Relaxed structures from a DFT study of Co substituting for Ru at the coincidence interface of RuAl(110) with Si-terminated 3C-SiC(111)

They can include metastable forms and reference structures, such as a clean host or a free molecule. Learned potentials proposed many of the starting structures, and made any amorphous part.

A periodic cell (Al78C80CoRu77Si80, net moment 1.5 μB), relaxed in r2SCAN with the first 66 atoms held:
316
Lattice="-8.9482 8.4365 0 -5.9655 -12.6547 0 -0.5415 -0.1772 22.9711" pbc="T T T"
Si -8.289 -10.577 20.204
Si -5.266 -9.76 20.234
Si -10.53 -8.459 20.198
Si -4.512 -6.818 20.2
Si -12.781 -6.377 20.186
Si -9.772 -5.571 20.23
Si -6.78 -4.674 20.187
Si -14.988 -4.277 20.176
Si -3.815 -3.89 20.176
Si -11.979 -3.455 20.225
Si -9.026 -2.583 20.207
Si -6.049 -1.75 20.206
Si -3.044 -0.958 20.249
Si -11.249 -0.465 20.199
Si -8.294 0.38 20.213
Si -5.274 1.254 20.211
Si -10.504 2.497 20.154
Si -7.533 3.328 20.23
Si -9.776 5.386 20.202
Si -7.515 -7.658 20.253
C -7.003 -9.369 20.807
C -9.242 -7.257 20.842
C -3.278 -5.556 20.793
C -11.516 -5.171 20.834
C -8.513 -4.281 20.769
C -5.529 -3.414 20.829
C -2.553 -2.675 20.818
C -10.742 -2.168 20.755
C -12.961 -0.067 20.777
C -10.011 0.809 20.804
C -7.011 1.589 20.839
C -9.258 3.713 20.79
C -6.299 4.602 20.774
C -8.579 6.693 20.828
C -6.235 -6.356 20.936
C -13.73 -3.068 20.883
C -7.768 -1.312 20.882
C -4.812 -0.457 20.858
C -1.851 0.372 20.894
C -4.04 2.533 20.858
Ru -6.372 -0.106 22.499
Ru -6.388 -4.475 22.636
Ru -15.377 -4.432 22.608
Ru -3.488 -0.151 22.619
Ru -9.481 -8.559 22.699
Ru -6.478 -8.618 22.744
Ru -3.326 -4.41 22.695
Ru -9.369 -4.341 22.678
Ru -9.439 -0.077 22.74
Al -11.008 1.851 22.734
Al -10.937 -6.439 22.801
Ru -12.351 -4.352 22.76
Al -4.968 -2.362 22.795
Al -2.024 -2.256 22.817
Al -10.909 -2.214 22.808
Al -7.884 -2.237 22.832
Al -7.847 1.945 22.787
Ru -6.439 4.141 22.818
Al -7.944 6.161 22.79
Al -7.885 -10.7 22.891
Al -7.975 -6.51 22.857
Al -4.991 -6.472 22.894
Al -13.923 -2.303 22.874
Ru -12.575 -0.149 22.872
Al -4.851 2.02 22.853
Ru -9.382 3.953 22.886
Al -7.368 -4.181 1.832
Al -4.389 -4.201 1.837
Ru -5.879 -2.082 1.836
Ru -8.9 2.183 1.822
Ru -8.885 6.324 1.837
Ru -5.904 -10.544 1.912
Al -10.321 -8.409 1.907
Al -7.414 -8.407 1.865
Ru -11.858 -6.302 1.9
Ru -8.897 -6.268 1.891
Ru -5.917 -6.3 1.932
Al -13.359 -4.2 1.902
Al -10.403 -4.168 1.912
Ru -11.872 -2.056 1.891
Ru -8.868 -2.083 1.861
Ru -2.933 -2.06 1.865
Al -10.33 0.022 1.906
Al -7.373 0.03 1.863
Al -4.422 0.022 1.855
Al -1.397 0.003 1.89
Ru -11.865 2.107 1.905
Ru -5.878 2.13 1.854
Ru -2.894 2.099 1.907
Al -4.477 -8.417 1.987
Al -10.453 4.258 1.955
Al -7.349 4.251 1.99
Al -7.371 -10.537 4.038
Ru -8.864 -8.42 3.991
Ru -5.922 -8.42 4.026
Al -10.372 -6.301 4.012
Al -7.397 -6.296 4.015
Al -4.408 -6.308 4.04
Ru -14.846 -4.207 4
Ru -11.879 -4.194 4.001
Ru -8.875 -4.182 3.97
Ru -5.888 -4.186 3.961
Ru -2.944 -4.193 4.005
Al -13.359 -2.08 4.039
Al -10.379 -2.074 3.998
Al -7.38 -2.074 3.986
Al -4.399 -2.077 4.006
Al -1.426 -2.09 4.003
Ru -11.861 0.035 4.02
Ru -8.876 0.04 3.978
Ru -5.895 0.025 3.969
Ru -2.909 0.016 3.991
Al -10.368 2.141 4.016
Al -7.41 2.139 3.979
Al -4.406 2.126 4.008
Ru -8.9 4.244 4.001
Ru -5.879 4.238 4
Al -7.405 6.341 3.997
Al -10.369 -8.418 6.079
Al -7.381 -8.425 6.115
Al -4.413 -8.404 6.122
Ru -11.885 -6.294 6.105
Ru -8.865 -6.3 6.108
Ru -5.905 -6.303 6.15
Al -13.373 -4.185 6.112
Al -10.367 -4.187 6.057
Al -7.387 -4.18 6.054
Al -4.407 -4.192 6.112
Ru -11.862 -2.066 6.149
Ru -8.893 -2.068 6.094
Ru -5.886 -2.075 6.116
Al -10.372 0.042 6.107
Al -7.384 0.026 6.084
Al -4.408 0.015 6.083
Al -1.42 0.014 6.121
Ru -8.886 2.149 6.142
Ru -5.92 2.115 6.097
Ru -2.909 2.106 6.114
Al -10.383 4.245 6.116
Al -7.399 4.241 6.069
Ru -8.886 6.344 6.148
Ru -5.892 -10.525 6.17
Ru -2.901 -2.089 6.153
Ru -11.862 2.152 6.155
Ru -8.888 -4.193 8.139
Al -7.403 -2.068 8.123
Co -5.864 0.005 8.148
Al -4.443 2.114 8.108
Al -7.402 -10.546 8.247
Ru -8.878 -8.43 8.167
Al -10.356 -6.31 8.152
Ru -11.839 -4.185 8.171
Ru -5.933 -4.228 8.191
Al -4.397 -2.119 8.226
Al -10.375 -2.037 8.244
Ru -2.959 -0.028 8.245
Ru -8.854 0.061 8.195
Al -7.367 2.134 8.234
Ru -8.865 4.271 8.232
Ru -5.929 4.257 8.156
Ru -5.897 -8.38 8.26
Al -7.417 -6.323 8.28
Al -4.42 -6.288 8.297
Ru -14.856 -4.224 8.25
Ru -2.903 -4.186 8.274
Al -13.322 -2.064 8.284
Al -1.42 -2.087 8.341
Ru -11.871 0.097 8.25
Al -10.354 2.157 8.319
Al -7.394 6.381 8.288
Al -10.408 -8.418 10.105
Al -7.442 -8.502 10.198
Al -7.503 -4.199 10.181
Al -4.519 -4.194 10.159
Al -13.241 -4.114 10.188
Al -10.301 -4.071 10.197
Ru -5.975 -2.081 10.225
Al -10.38 0.083 10.231
Al -7.265 0.058 10.154
Al -10.253 4.216 10.225
Al -7.352 4.272 10.205
Al -4.421 -8.432 10.287
Ru -11.804 -6.297 10.35
Ru -8.811 -2.039 10.299
Al -4.452 -0.121 10.261
Al -1.494 0.05 10.257
Ru -5.737 2.074 10.301
Ru -3.008 2.103 10.339
Ru -5.881 -10.541 10.368
Ru -9.05 -6.295 10.372
Ru -11.804 -2.046 10.457
Ru -8.763 2.083 10.526
Ru -11.966 2.227 10.647
Ru -6.082 -6.291 10.827
Ru -2.894 -2.292 10.844
Ru -8.818 6.549 10.782
Si -10.4 2.403 12.527
Si -8.295 -10.539 12.597
Si -5.363 -9.772 12.586
Si -4.507 -6.83 12.609
Si -12.737 -6.387 12.554
Si -9.751 -5.511 12.578
Si -15.009 -4.199 12.623
Si -3.853 -3.785 12.647
Si -12 -3.299 12.616
Si -9.045 -2.543 12.624
Si -6.071 -1.663 12.56
Si -11.319 -0.587 12.634
Si -8.336 0.478 12.643
Si -5.356 1.325 12.614
Si -7.617 3.245 12.61
Si -10.565 -8.493 12.67
Si -7.589 -7.581 12.655
Si -6.788 -4.634 12.679
Si -3.123 -0.777 12.699
Si -9.812 5.431 12.664
C -3.278 -5.511 13.132
C -6.283 -6.355 13.204
C -11.513 -5.065 13.195
C -2.589 -2.522 13.21
C -6.349 4.571 13.246
C -8.526 6.715 13.172
C -7.071 -9.278 13.286
C -9.315 -7.208 13.29
C -8.525 -4.243 13.284
C -5.557 -3.373 13.283
C -13.754 -2.992 13.306
C -7.794 -1.253 13.257
C -4.845 -0.39 13.28
C -13.041 -0.078 13.274
C -1.823 0.421 13.287
C -10.078 0.739 13.304
C -4.065 2.509 13.335
C -9.321 3.758 13.296
C -10.733 -2.175 13.405
C -7.062 1.648 13.376
Si -3.299 -5.541 15.104
Si -11.52 -5.094 15.122
Si -6.319 4.588 15.147
Si -8.541 6.703 15.132
Si -7.061 -9.3 15.172
Si -9.293 -7.21 15.181
Si -6.287 -6.372 15.155
Si -8.535 -4.248 15.168
Si -5.561 -3.395 15.163
Si -13.762 -2.989 15.175
Si -2.598 -2.55 15.159
Si -10.762 -2.158 15.23
Si -7.797 -1.28 15.159
Si -4.83 -0.42 15.168
Si -13.024 -0.06 15.16
Si -1.83 0.406 15.176
Si -10.044 0.775 15.174
Si -7.053 1.654 15.212
Si -4.063 2.505 15.203
Si -9.303 3.751 15.165
C -5.036 -5.108 15.734
C -11.044 4.183 15.748
C -6.549 -10.997 15.797
C -8.779 -8.889 15.828
C -5.799 -8.056 15.793
C -11.037 -6.788 15.768
C -8.022 -5.951 15.777
C -13.266 -4.696 15.761
C -10.269 -3.863 15.818
C -7.286 -2.984 15.79
C -4.314 -2.128 15.78
C -12.513 -1.74 15.813
C -1.33 -1.31 15.759
C -9.517 -0.891 15.828
C -6.547 -0.036 15.828
C -3.558 0.805 15.818
C -11.78 1.217 15.767
C -8.804 2.061 15.798
C -5.802 2.919 15.817
C -8.052 5.015 15.77
Si -6.546 -10.999 17.685
Si -8.778 -8.887 17.711
Si -5.791 -8.065 17.698
Si -11.03 -6.794 17.671
Si -8.024 -5.958 17.686
Si -5.042 -5.117 17.651
Si -13.26 -4.692 17.665
Si -10.27 -3.856 17.704
Si -7.286 -2.991 17.68
Si -4.311 -2.149 17.682
Si -12.504 -1.738 17.695
Si -1.33 -1.321 17.679
Si -9.519 -0.887 17.695
Si -6.544 -0.034 17.706
Si -3.559 0.804 17.703
Si -11.768 1.21 17.664
Si -8.784 2.057 17.681
Si -5.797 2.922 17.692
Si -11.034 4.169 17.658
Si -8.044 5.004 17.674
C -8.276 -10.594 18.323
C -5.285 -9.768 18.321
C -10.516 -8.472 18.302
C -7.51 -7.633 18.34
C -4.549 -6.797 18.3
C -12.775 -6.379 18.291
C -9.767 -5.552 18.319
C -6.77 -4.695 18.286
C -15.005 -4.266 18.29
C -3.814 -3.847 18.275
C -12.016 -3.443 18.312
C -9.007 -2.583 18.314
C -6.037 -1.731 18.319
C -3.063 -0.898 18.334
C -11.254 -0.472 18.291
C -8.276 0.37 18.323
C -5.285 1.231 18.325
C -10.524 2.475 18.27
C -7.533 3.31 18.311
C -9.779 5.422 18.288

A periodic cell (Al78C80CoRu77Si80, net moment 1.6 μB), relaxed in r2SCAN with the first 66 atoms held:
316
Lattice="-8.9482 8.4365 0 -5.9655 -12.6547 0 -0.5415 -0.1772 22.9711" pbc="T T T"
Si -8.289 -10.577 20.204
Si -5.266 -9.76 20.234
Si -10.53 -8.459 20.198
Si -4.512 -6.818 20.2
Si -12.781 -6.377 20.186
Si -9.772 -5.571 20.23
Si -6.78 -4.674 20.187
Si -14.988 -4.277 20.176
Si -3.815 -3.89 20.176
Si -11.979 -3.455 20.225
Si -9.026 -2.583 20.207
Si -6.049 -1.75 20.206
Si -3.044 -0.958 20.249
Si -11.249 -0.465 20.199
Si -8.294 0.38 20.213
Si -5.274 1.254 20.211
Si -10.504 2.497 20.154
Si -7.533 3.328 20.23
Si -9.776 5.386 20.202
Si -7.515 -7.658 20.253
C -7.003 -9.369 20.807
C -9.242 -7.257 20.842
C -3.278 -5.556 20.793
C -11.516 -5.171 20.834
C -8.513 -4.281 20.769
C -5.529 -3.414 20.829
C -2.553 -2.675 20.818
C -10.742 -2.168 20.755
C -12.961 -0.067 20.777
C -10.011 0.809 20.804
C -7.011 1.589 20.839
C -9.258 3.713 20.79
C -6.299 4.602 20.774
C -8.579 6.693 20.828
C -6.235 -6.356 20.936
C -13.73 -3.068 20.883
C -7.768 -1.312 20.882
C -4.812 -0.457 20.858
C -1.851 0.372 20.894
C -4.04 2.533 20.858
Ru -6.372 -0.106 22.499
Ru -6.388 -4.475 22.636
Ru -15.377 -4.432 22.608
Ru -3.488 -0.151 22.619
Ru -9.481 -8.559 22.699
Ru -6.478 -8.618 22.744
Ru -3.326 -4.41 22.695
Ru -9.369 -4.341 22.678
Ru -9.439 -0.077 22.74
Al -11.008 1.851 22.734
Al -10.937 -6.439 22.801
Ru -12.351 -4.352 22.76
Al -4.968 -2.362 22.795
Al -2.024 -2.256 22.817
Al -10.909 -2.214 22.808
Al -7.884 -2.237 22.832
Al -7.847 1.945 22.787
Ru -6.439 4.141 22.818
Al -7.944 6.161 22.79
Al -7.885 -10.7 22.891
Al -7.975 -6.51 22.857
Al -4.991 -6.472 22.894
Al -13.923 -2.303 22.874
Ru -12.575 -0.149 22.872
Al -4.851 2.02 22.853
Ru -9.382 3.953 22.886
Al -7.371 -4.182 1.833
Al -4.388 -4.202 1.838
Ru -5.879 -2.084 1.837
Ru -8.9 2.182 1.823
Ru -8.885 6.324 1.837
Ru -5.903 -10.545 1.911
Al -10.319 -8.409 1.907
Al -7.414 -8.407 1.865
Ru -11.858 -6.301 1.898
Ru -8.897 -6.268 1.889
Ru -5.916 -6.3 1.932
Al -13.358 -4.201 1.901
Al -10.4 -4.168 1.914
Ru -11.871 -2.057 1.891
Ru -8.868 -2.083 1.859
Ru -2.933 -2.061 1.864
Al -10.329 0.022 1.907
Al -7.374 0.03 1.861
Al -4.42 0.022 1.852
Al -1.397 0.003 1.89
Ru -11.866 2.106 1.905
Ru -5.878 2.13 1.855
Ru -2.894 2.1 1.907
Al -4.476 -8.418 1.986
Al -10.453 4.257 1.956
Al -7.351 4.25 1.991
Al -7.369 -10.538 4.035
Ru -8.864 -8.422 3.99
Ru -5.922 -8.42 4.023
Al -10.369 -6.3 4.011
Al -7.399 -6.295 4.015
Al -4.407 -6.309 4.041
Ru -14.843 -4.208 3.999
Ru -11.877 -4.195 4.001
Ru -8.874 -4.182 3.977
Ru -5.888 -4.185 3.963
Ru -2.945 -4.193 4.009
Al -13.358 -2.08 4.037
Al -10.377 -2.075 3.996
Al -7.383 -2.076 3.985
Al -4.398 -2.078 4.007
Al -1.426 -2.09 4.003
Ru -11.86 0.035 4.019
Ru -8.874 0.041 3.978
Ru -5.896 0.024 3.961
Ru -2.909 0.015 3.991
Al -10.368 2.14 4.016
Al -7.411 2.14 3.979
Al -4.404 2.127 4.005
Ru -8.901 4.243 4.004
Ru -5.879 4.238 3.998
Al -7.403 6.341 3.999
Al -10.366 -8.413 6.079
Al -7.381 -8.423 6.114
Al -4.412 -8.405 6.118
Ru -11.878 -6.292 6.105
Ru -8.864 -6.289 6.115
Ru -5.908 -6.306 6.146
Al -13.369 -4.186 6.112
Al -10.358 -4.191 6.065
Al -7.395 -4.186 6.063
Al -4.411 -4.197 6.117
Ru -11.858 -2.07 6.143
Ru -8.895 -2.087 6.104
Ru -5.893 -2.097 6.103
Al -10.371 0.039 6.105
Al -7.391 0.024 6.079
Al -4.401 0.011 6.073
Al -1.417 0.013 6.118
Ru -5.921 2.13 6.085
Ru -2.904 2.11 6.11
Ru -8.89 2.15 6.145
Al -10.382 4.245 6.12
Al -7.398 4.245 6.07
Ru -8.886 6.345 6.147
Ru -5.89 -10.525 6.168
Ru -2.899 -2.093 6.156
Ru -11.86 2.151 6.157
Co -8.891 -4.193 8.126
Al -7.411 -2.093 8.129
Al -4.436 2.131 8.104
Al -7.398 -10.543 8.245
Ru -8.876 -8.421 8.169
Al -10.346 -6.296 8.151
Ru -14.85 -4.222 8.249
Ru -11.81 -4.186 8.165
Ru -5.965 -4.242 8.196
Al -4.4 -2.13 8.237
Al -10.379 -2.049 8.225
Ru -5.869 0.002 8.158
Ru -2.931 -0.024 8.245
Ru -11.873 0.096 8.245
Ru -8.876 0.051 8.201
Al -7.368 2.137 8.243
Ru -8.863 4.271 8.237
Ru -5.926 4.268 8.157
Ru -5.894 -8.382 8.256
Al -7.421 -6.319 8.267
Al -4.424 -6.29 8.294
Ru -2.906 -4.187 8.277
Al -13.316 -2.067 8.279
Al -1.417 -2.089 8.342
Al -10.354 2.156 8.32
Al -7.391 6.386 8.286
Al -10.401 -8.398 10.108
Al -7.437 -8.502 10.197
Al -7.539 -4.204 10.153
Al -4.52 -4.202 10.155
Al -13.234 -4.114 10.18
Al -10.291 -4.083 10.163
Al -7.289 0.044 10.194
Al -10.386 0.085 10.234
Al -10.253 4.215 10.227
Al -7.346 4.275 10.208
Al -4.418 -8.433 10.285
Ru -11.804 -6.288 10.349
Ru -9.034 -6.275 10.344
Ru -8.839 -2.064 10.268
Ru -5.989 -2.118 10.257
Al -4.448 -0.139 10.282
Al -1.486 0.051 10.26
Ru -5.717 2.096 10.327
Ru -3.01 2.103 10.339
Ru -5.876 -10.539 10.364
Ru -11.797 -2.052 10.447
Ru -8.763 2.086 10.534
Ru -11.963 2.223 10.643
Ru -6.081 -6.284 10.809
Ru -8.816 6.548 10.781
Ru -2.894 -2.301 10.853
Si -10.403 2.405 12.529
Si -8.299 -10.54 12.6
Si -5.365 -9.771 12.584
Si -4.512 -6.828 12.603
Si -12.738 -6.391 12.554
Si -9.747 -5.517 12.567
Si -15.009 -4.2 12.623
Si -3.855 -3.782 12.647
Si -11.999 -3.301 12.61
Si -9.038 -2.535 12.611
Si -6.073 -1.655 12.576
Si -11.32 -0.583 12.633
Si -5.356 1.324 12.625
Si -7.617 3.244 12.613
Si -10.571 -8.503 12.672
Si -7.593 -7.581 12.651
Si -6.789 -4.628 12.666
Si -3.123 -0.778 12.704
Si -8.335 0.481 12.655
Si -9.812 5.432 12.665
C -3.282 -5.509 13.13
C -6.287 -6.352 13.197
C -11.51 -5.068 13.186
C -2.589 -2.522 13.214
C -8.525 6.715 13.172
C -7.073 -9.278 13.284
C -9.318 -7.213 13.287
C -8.526 -4.241 13.274
C -5.558 -3.371 13.285
C -13.753 -2.992 13.302
C -7.795 -1.249 13.269
C -4.844 -0.389 13.29
C -13.044 -0.075 13.271
C -1.823 0.421 13.288
C -10.08 0.741 13.306
C -4.064 2.506 13.346
C -9.322 3.758 13.297
C -6.351 4.57 13.251
C -10.732 -2.173 13.396
C -7.062 1.649 13.385
Si -3.3 -5.541 15.103
Si -11.519 -5.095 15.117
Si -8.541 6.703 15.132
Si -7.062 -9.3 15.171
Si -9.295 -7.212 15.178
Si -6.289 -6.371 15.15
Si -8.536 -4.248 15.16
Si -5.562 -3.394 15.164
Si -13.762 -2.989 15.172
Si -2.598 -2.55 15.16
Si -10.762 -2.158 15.224
Si -7.797 -1.279 15.164
Si -4.829 -0.42 15.176
Si -13.025 -0.059 15.157
Si -1.83 0.406 15.177
Si -10.046 0.775 15.176
Si -7.053 1.655 15.22
Si -4.062 2.504 15.21
Si -9.304 3.751 15.166
Si -6.32 4.588 15.15
C -5.038 -5.108 15.732
C -11.045 4.183 15.748
C -6.548 -10.996 15.796
C -8.779 -8.888 15.83
C -5.8 -8.054 15.791
C -11.037 -6.788 15.767
C -8.024 -5.951 15.773
C -13.265 -4.696 15.758
C -10.269 -3.862 15.813
C -7.287 -2.984 15.79
C -4.315 -2.129 15.782
C -12.512 -1.739 15.81
C -1.329 -1.309 15.76
C -9.519 -0.891 15.828
C -6.547 -0.036 15.833
C -3.557 0.805 15.822
C -11.781 1.217 15.766
C -8.805 2.061 15.801
C -5.803 2.919 15.821
C -8.053 5.015 15.771
Si -6.545 -10.999 17.684
Si -8.778 -8.887 17.712
Si -5.791 -8.065 17.696
Si -11.03 -6.793 17.671
Si -8.025 -5.958 17.684
Si -5.043 -5.117 17.65
Si -13.259 -4.692 17.663
Si -10.27 -3.856 17.701
Si -7.287 -2.992 17.68
Si -4.311 -2.149 17.683
Si -12.504 -1.738 17.693
Si -1.329 -1.321 17.679
Si -9.521 -0.887 17.695
Si -6.544 -0.034 17.709
Si -3.559 0.804 17.706
Si -11.769 1.21 17.664
Si -8.785 2.057 17.682
Si -5.797 2.923 17.695
Si -11.034 4.169 17.658
Si -8.044 5.005 17.675
C -8.276 -10.594 18.323
C -5.285 -9.768 18.32
C -10.516 -8.471 18.302
C -7.51 -7.632 18.34
C -4.549 -6.797 18.3
C -12.775 -6.379 18.291
C -9.768 -5.552 18.318
C -6.77 -4.696 18.286
C -15.004 -4.266 18.289
C -3.815 -3.848 18.275
C -12.015 -3.443 18.311
C -9.008 -2.583 18.313
C -6.037 -1.732 18.32
C -3.063 -0.899 18.335
C -11.255 -0.471 18.291
C -8.277 0.37 18.323
C -5.285 1.231 18.327
C -10.525 2.475 18.271
C -7.533 3.31 18.312
C -9.779 5.422 18.288
